Computed values

MACE-MPA-0 (machine-learned potential) predicts that ordered Hg0.2Zn0.8S0.2Te0.8 (I-4, no. 82) (remark: without LO-TO splitting) has a highest-frequency Γ mode without LO–TO splitting of 249 cm⁻¹. PET-MAD-S 1.6 (machine-learned potential) predicts that Cd4SnSSe4 (R3m, no. 160) (remark: without LO-TO splitting) has a highest-frequency Γ mode without LO–TO splitting of 219 cm⁻¹. PET-OMAD-S (machine-learned potential) predicts that Ca2Pd2Si (Immm, no. 71) (remark: without LO-TO splitting) has a highest-frequency Γ mode without LO–TO splitting of 339 cm⁻¹. DFT-PBEsol predicts that YAgCuSi2 (I-4m2, no. 119) (remark: without LO-TO splitting) has a highest-frequency Γ mode without LO–TO splitting of 476 cm⁻¹. rev-vdW-DF2 predicts that Sr2AgZn (Amm2, no. 38) (remark: without LO-TO splitting) has a highest-frequency Γ mode without LO–TO splitting of 150 cm⁻¹. DFT-r2SCAN predicts that Ba2MnZn2As2O2 (I4/mmm, no. 139) (-0.5% biaxial strain in the (001) plane) (remark: without LO-TO splitting) has a highest-frequency Γ mode without LO–TO splitting of 405 cm⁻¹. DFT-r2SCAN gives In6NP4As (R3) (+1% biaxial strain in the (0001) plane) (remark: without LO-TO splitting) a highest-frequency Γ mode without LO–TO splitting of 446 cm⁻¹. DFT-r2SCAN predicts that RuCoAl (Cmcm) (remark: without LO-TO splitting) has a highest-frequency Γ mode without LO–TO splitting of 418 cm⁻¹. MACE-MPA-0 (machine-learned potential) predicts that Lu2AgC (R-3m, no. 166) (remark: without LO-TO splitting) has a highest-frequency Γ mode without LO–TO splitting of 365 cm⁻¹. DFT-PBEsol gives TaIr5 (Cmmm, no. 65) (-0.75% biaxial strain in the (001) plane) (remark: without LO-TO splitting) a highest-frequency Γ mode without LO–TO splitting of 214 cm⁻¹. DFT-PBEsol gives Ti2NbAl3 (P-3m1, no. 164) (remark: without LO-TO splitting) a highest-frequency Γ mode without LO–TO splitting of 344 cm⁻¹. MACE-MPA-0 (machine-learned potential) predicts that In4GaP3As2 (R3m) (+3% uniaxial strain along [11-20]) (remark: without LO-TO splitting) has a highest-frequency Γ mode without LO–TO splitting of 326 cm⁻¹. DFT-PBEsol gives Al3NP2 (Imm2, no. 44) (remark: without LO-TO splitting) a highest-frequency Γ mode without LO–TO splitting of 655 cm⁻¹. DFT-PBEsol predicts that ordered BeZn1.5Cd0.5SeTe2 (C2, no. 5) (+2% uniaxial strain along [100], other dimensions held) (remark: without LO-TO splitting) has a highest-frequency Γ mode without LO–TO splitting of 453 cm⁻¹. DFT-PBEsol predicts that LaAlSeS (Pm, no. 6) (+1.6% biaxial strain in the (001) plane, other dimensions held) (remark: without LO-TO splitting) has a highest-frequency Γ mode without LO–TO splitting of 308 cm⁻¹. DFT-r2SCAN predicts that Pb2CdSSe2 (Imm2, no. 44) (remark: without LO-TO splitting) has a highest-frequency Γ mode without LO–TO splitting of 190 cm⁻¹. rVV10 gives Ca2Al2Se5 (P-3m1, no. 164) (+1% biaxial strain in the (0001) plane) (remark: without LO-TO splitting) a highest-frequency Γ mode without LO–TO splitting of 440 cm⁻¹. DFT-PBEsol predicts that Sc3AlPb (Pm-3m, no. 221) (remark: without LO-TO splitting) has a highest-frequency Γ mode without LO–TO splitting of 443 cm⁻¹. DFT-PBEsol predicts that HfNi2Si2 (I4/mmm) (at 10 GPa) (remark: without LO-TO splitting) has a highest-frequency Γ mode without LO–TO splitting of 564 cm⁻¹. DFT-PBEsol predicts that Ba2SrSO6 (Fm-3m, no. 225) (at 4.5 GPa) (remark: without LO-TO splitting) has a highest-frequency Γ mode without LO–TO splitting of 773 cm⁻¹. PET-OMat-S (machine-learned potential) gives La2ZrTaGe2 (Immm, no. 71) (remark: without LO-TO splitting) a highest-frequency Γ mode without LO–TO splitting of 194 cm⁻¹. PET-OMat-S (machine-learned potential) gives ScZrCoZn (P4mm) (+4.5% shear strain between [001] and [100]) (remark: without LO-TO splitting) a highest-frequency Γ mode without LO–TO splitting of 234 cm⁻¹. PET-OMat-S (machine-learned potential) gives NbW2Pt3 (P4/mmm, no. 123) (remark: without LO-TO splitting) a highest-frequency Γ mode without LO–TO splitting of 212 cm⁻¹. DFT-PBEsol predicts that ordered In0.6Ga0.4As0.8Sb0.2 (R3m, no. 160) (at 4.5 GPa) (remark: without LO-TO splitting) has a highest-frequency Γ mode without LO–TO splitting of 272 cm⁻¹.